First-principles data

r2SCAN+U+rVV10 run on MnTl2GeBr6 (space group R-3) finished: principal EFG component V_zz at the Ge site = 0.64 ×10²¹ V/m², (V_xx − V_yy)/V_zz at the Ge site = 0.22, magnitude of the Ge quadrupole coupling constant = 3.05 MHz, frequency of the uppermost Ge NQR line = 0.506 MHz, principal EFG component V_zz at the Br site = 21.4 ×10²¹ V/m², (V_xx − V_yy)/V_zz at the Br site = 0.11
r2SCAN run on K4Zn2GeSi (space group Amm2) finished: electron effective mass m_e* along the a direction = 0.48 m_0, electron effective mass along the b axis = 0.76 m_0, electron m* (∥ c) = 1.9 m_0